CoTi2Ge2 [No. 127] | PBEsol | lowest Γ-point phonon frequency excluding acoustic modes (imaginary reported as negative): 70.46 cm⁻¹